When Sn2CuCoZr2 (No. 156) is calculated with r2SCAN+rVV10, the rigidity modulus is 71 GPa and the modulus of elasticity in tension is 179 GPa.